Task: estimate the r²SCAN result for AlNiTa (Amm2, No. 38).
Answer: magnetic moment 0.0 μB/atom

Task: estimate the r²SCAN result for GaAuCu (I4mm, No. 107).
Answer: spectral reflectance R(λ) at 450 nm 54 %, spectral reflectance R(λ) at 550 nm 65 %, spectral reflectance R(λ) at 633 nm 80 % and spectral reflectance R(λ) at 650 nm 81 %